Calculated properties

[ωB97M-V//r2SCAN+rVV10] amorphous HfO2 with 6.7×10¹⁴ OH/cm², reaction CoCp(CO)2 → Co(C5H5)(CO)* + CO (CoCp(CO)2 = dicarbonyl(cyclopentadienyl)cobalt), supercell area of 1.19 nm² (remark: not checked against measurements; one patch of a glass that a learned potential made; other bonds change too): E(adsorbed products) − E(separated reactants) = -0.31 eV, overall reaction energy, separated reactants to separated products = -0.05 eV, product desorption energy = 0.26 eV
[HSE06-D3(BJ)//r2SCAN+rVV10] amorphous SiO2 with 4.1×10¹⁴ OH/cm², reaction O-[C3H9Si]* + Mo(MeCp)(CO)2(NO) → O-Mo(CO)2(NO)* + [C3H9Si]MeCp (Mo(MeCp)(CO)2(NO) = dicarbonyl(methylcyclopentadienyl)(nitrosyl)molybdenum) at a full inhibitor layer of (dimethylamino)trimethylsilane (bound by SiMe3(NMe2) + H* → SiC3H9* + C2H7N; 2.8 per nm²), less one molecule per cell,, supercell area of 1.45 nm² (remark: not checked against measurements; one patch of a glass that a learned potential made; the slab has a lower form): E(adsorbed products) − E(separated reactants) = 2.45 eV, overall reaction energy, separated reactants to separated products = 2.61 eV
[optB88-vdW//r2SCAN+rVV10] clean TiN(100), reaction [C4H9S]* + AlHMe2 → Me* + [C4H9S]AlHMe (AlHMe2 = hydridodimethylaluminium) at a full inhibitor layer of butanethiol (bound by BuSH → C4H9S* + ½ H2; 5.6 per nm²), less one molecule per cell,, supercell area of 1.78 nm² (remark: not checked against measurements; other bonds change too; the reference layer relaxed to a lower form): overall reaction energy, separated reactants to separated products = 0.98 eV
[rev-vdW-DF2//r2SCAN+rVV10] bare (111) face of copper, reaction Mn(EtCp)2 → C14H17Mn* + H* (by C-H scission; Mn(EtCp)2 = bis(ethylcyclopentadienyl)manganese), supercell area of 0.88 nm² (remark: not checked against measurements; the gas's spin state is unsure): E(adsorbed products) − E(separated reactants) = -1.88 eV
[rev-vdW-DF2//r2SCAN+rVV10] amorphous MoO3 with 4.1 OH per nm² (a model of molybdenum's native oxide), reaction O-H* + MoCl5 → O-MoCl4* + HCl at a full inhibitor layer of pyridine (bound by pyridine → C5H4N* + H*; 2.0 per nm²), less one molecule per cell,, 1.46 nm² cell (remark: not checked against measurements; a structure isn't fully relaxed; its electronic state is in doubt; one patch of a glass that a learned potential made): E(adsorbed products) − E(separated reactants) = -1.24 eV
[r2SCAN+rVV10] wurtzite CoO(0001) with 5.7 bridging OH per nm² (a model of cobalt's native oxide), reaction MoO2Cl2 → MoO2Cl* + Cl* at a full inhibitor layer of acetylacetone (enol) (bound by Hacac + OH* → C5H7O2* + H2O; 2.8 per nm²), less one molecule per cell,, 1.40 nm² cell (remark: not checked against measurements): E(adsorbed products) − E(separated reactants) = -2.72 eV
[r2SCAN+rVV10] bare (0001) face of ruthenium, reaction Ru(tmm)(CO)3 → Ru(tmm)(CO)3* (between the inhibitors; Ru(tmm)(CO)3 = tricarbonyl(trimethylenemethane)ruthenium) at a full inhibitor layer of butyl(dimethylamino)dimethylsilane (bound by SiMe2(nBu)(NMe2) → SiC8H20N* + ½ H2; 1.9 per nm²), supercell area of 1.57 nm² (remark: not checked against measurements; the inhibitors move aside, over an unknown barrier): E(adsorbed products) − E(separated reactants) = -2.10 eV
[rev-vdW-DF2//r2SCAN+rVV10] bare (110) face of tungsten, reaction [C6H6N]* + HfCp2Cl2 → Cl* + [C6H6N]Hf(C5H5)2Cl* (HfCp2Cl2 = dichlorobis(cyclopentadienyl)hafnium) at a full inhibitor layer of aniline (bound by aniline → C6H6N* + ½ H2; 2.7 per nm²), supercell area of 1.48 nm² (remark: not checked against measurements): E(adsorbed products) − E(separated reactants) = -0.68 eV